Computed values

Cr3Si-type triniobium aluminide (-0.5% uniaxial strain along [001]) was studied in DFT (r2SCAN), where its near-Fermi-level density of states (DOS, window half-width ≈ 0.2 eV) equals 1.459 states/eV per atom, its strain energy E$_s$ equals -0.308 meV per atom and its tension-positive uniaxial stress equals 0.117 GPa.
Within DFT (r2SCAN), tetragonal Ni$_3$IrPt$_4$ (#139) is found to have a near-Fermi-level density of states (DOS, window half-width ≈ 0.2 eV) of 1.010 states/eV per atom, a near-E$_F$ spin polarization of -46.75 % and a highest spin moment of any atom of 1.000 μB.
Within DFT (r2SCAN), tetragonal Ru$_2$Ni$_2$Cu$_2$AlGa (#99) is found to have a near-Fermi-level density of states (DOS, window half-width ≈ 0.2 eV) of 0.973 states/eV per atom.
Within DFT (r2SCAN), tetragonal FeCoPt$_2$ (#123) is found to have a near-Fermi-level density of states (DOS, window half-width ≈ 0.2 eV) of 0.413 states/eV per atom, a ⟨v$_F$⟩ of 5.801 10⁵ m/s, a near-E$_F$ spin polarization of -31.28 % and a highest spin moment of any atom of 3.283 μB.